Simulation summary

Calculations on CuIrSrZn in R3m, #160 with r²SCAN yield a density of states within about 0.2 eV of the Fermi energy of 0.424 states/eV per atom and a mean magnitude of the group velocity on the Fermi surface of 5.076 10⁵ m/s.
Calculations on Y3NiIn2Al3 in P-62m with GGA-PBEsol yield a density of states within about 0.2 eV of the Fermi energy of 0.345 states/eV per atom, a Hill shear modulus of 55.88 GPa, a Young's modulus E in the Hill approximation of 137.1 GPa, a single-crystal elastic constant C11 of 140.8 GPa, a single-crystal elastic constant C12 of 48.83 GPa and a single-crystal elastic constant C13 of 59.04 GPa.
With GGA-PBEsol, we obtain for GaNbNi₄ in C2/m, #12 (biaxially strained by +2% in the (010) plane, cell otherwise fixed) a density of states within about 0.2 eV of the Fermi energy of 0.717 states/eV per atom, an E(ε) − E(0) of 12.34 meV/atom and an average in-plane stress (tensile positive) of 7.687 GPa.
Calculations on Cu₂GeZr in P6₃/mmc, #194 with GGA-PBEsol yield a density of states within about 0.2 eV of the Fermi energy of 0.172 states/eV per atom, a Hill shear modulus of 53.64 GPa, a Young's modulus E in the Hill approximation of 143.4 GPa, a single-crystal elastic constant C11 of 218.8 GPa, a single-crystal elastic constant C12 of 155.5 GPa and a single-crystal elastic constant C13 of 83.32 GPa.
With GGA-PBEsol, we obtain for B19 TiPt in Pmma (+2% biaxial strain in the (001) plane) a density of states within about 0.2 eV of the Fermi energy of 1.063 states/eV per atom, a mean magnitude of the group velocity on the Fermi surface of 3.237 10⁵ m/s, an E(ε) − E(0) of 14.64 meV/atom and an average in-plane stress (tensile positive) of 7.236 GPa.
Calculations on CdO (cadmium oxide) in Fm3̄m, #225 with GGA-PBEsol yield a density of states within about 0.2 eV of the Fermi energy of 0.242 states/eV per atom and a mean magnitude of the group velocity on the Fermi surface of 2.339 10⁵ m/s.
Calculations on AuAgIn3Sn in Pmm2 (at 3 GPa) with GAM yield a density of states within about 0.2 eV of the Fermi energy of 0.384 states/eV per atom.
Calculations on AlAuTa₂ in Cmm2, #35 (at the lattice parameters of Ta₂AuZn) with rSCAN yield a density of states within about 0.2 eV of the Fermi energy of 0.465 states/eV per atom and a mean magnitude of the group velocity on the Fermi surface of 4.303 10⁵ m/s.